Task: estimate the r2SCAN+rVV10 result for the reaction B-C + NH3 → B-NH2 + H-C of one molecule with one B-C bond in a-SiBCN containing 8 at.% H (Si₂₈B₂₄N₅₄C₈H₁₀ cell) (at one 1.62 Å bond picked as typical, with the attacked B bonded to 2 N and 1 C, and the leaving C to 3 B and 1 Si at angles of 104°, 113° and 133° to the bond, with the molecule beside it, before it reacts) (remark: the glass is a bond-switching model; other bonds change too).
Answer: Bader charge on B at the site of attack 2.14 e, AIM charge on the departing carbon atom -2.58 e, atoms-in-molecules (AIM) net charge of the molecule's nitrogen -1.33 e and QTAIM charge of the transferred H atom 0.45 e

Task: estimate the r2SCAN+rVV10 result for the reaction B-O + NH3 → B-NH2 + H-O of one molecule with one B-O bond in BSG (Si₃₀B₈O₇₂, B:Si = 4:15) (at one 1.36 Å bond picked for a low transition state, with the attacked B bonded to 3 O, and the leaving O to 1 B and 1 Si at an angle of 141° to the bond, before the molecule comes) (remark: the glass is a bond-switching model).
Answer: Bader charge on B at the site of attack 2.43 e and AIM charge on the departing oxygen atom -1.63 e

Q: What does r2SCAN+rVV10 give for the reaction B-N + H2 → B-H + H-N of one molecule with one B-N bond in amorphous sp²-bonded BN (at one 1.48 Å bond picked for a low transition state, with the attacked B bonded to 3 N, and the leaving N to 3 B at angles of 102° and 143° to the bond, at the transition state) (remark: the glass is a bond-switching model; the highest of 3 saddles; the H passes by way of another atom)?
A: The Bader charge on B at the site of attack is 2.24 e, the AIM charge on the departing nitrogen atom is -2.24 e, the partial charge (Bader) on the attacking H of the molecule is 0.28 e and the QTAIM charge of the transferred H atom is -0.30 e.

Q: What does r2SCAN+rVV10 give for the reaction B-O + HF → B-F + H-O of one molecule with one B-O bond in BPSG oxide with atomic ratios B/Si = 3/14 and P/Si = 2/14 (simulation cell Si₂₈B₆P₄O₇₅) (at one 1.36 Å bond picked for a low transition state, with the attacked B bonded to 3 O, and the leaving O to 1 B and 1 Si at an angle of 139° to the bond, with the molecule beside it, before it reacts) (remark: the glass is a bond-switching model)?
A: The Bader charge on B at the site of attack is 2.44 e, the AIM charge on the departing oxygen atom is -1.63 e, the atoms-in-molecules (AIM) net charge of the molecule's fluorine is -0.81 e and the QTAIM charge of the transferred H atom is 0.76 e.